Calculated properties

crystal, case, theory, remark, result
an isolated pair of neutral La and Re atoms, "lowest electronic state found, the interaction energy over the bare nuclei's repulsion", scalar-relativistic r²SCAN, not checked against measurements, screening function (0.9 Å apart) 0.00734; screening function (1 Å apart) 0.00504
BH3* → BH2* + H* on Mo(110) already carrying 2.7 × 10¹⁴ N(CH3)2/cm², periodic surface cell of 1.12 square nanometres, harmonic transition-state theory on r²SCAN+rVV10//rev-vdW-DF2, the same calculation in rev-vdW-DF2 missed its lab check on clean surfaces' barriers; any barrier to entering the layer is left out, "log10 of the reaction probability per collision from the gas (300 °C, if the layer doesn't block it) 0.0"
the aqueous cleavage of the Si-Si bond of Si(SiH3)F2-SiH3 (a cluster model of silicon) by HF2⁻, "6 further explicit waters, etchant at 1 mol/L, associative path", r²SCAN-D4/SMD//B3LYP-D4, "this method missed its lab check; the change with temperature is unreliable; rough, as its top isn't a saddle; B3LYP-D4 and ωB97M-V disagree, so the saddle may be misplaced", "log10 of the Eyring rate per bond in s⁻¹ (80 °C, 1 mol/L of etchant) 4.4"
a 4-atom Fe cluster on monolayer MoTe2, unreacted with the surface, HSE06+D3(BJ)//r²SCAN+rVV10, the same calculation in r2SCAN+rVV10 missed its lab check; rests on an intact structure that is metastable against reacting with the surface; the program warned about an electronic state; the flat form isn't level, energy of the heaped or upright form less the flat-lying form 0.39 eV